{"compound": "a-Al₂O₃ with 7.2 F/nm²", "system": "reaction Al(NMe2)* + F* + HNMe2(g) → Al(NMe2)2* + HF(g) at a top Al atom (originally bonded to 2 O and 2 F), 1.11 nm^2 surface supercell", "method": "r2SCAN+rVV10", "remark": "not checked against measurements; a state may be metastable; one patch of a glass that a learned potential made; the surface is metastable, as it has a lower form", "reaction energy of the ligand's uptake [eV]": 1.27}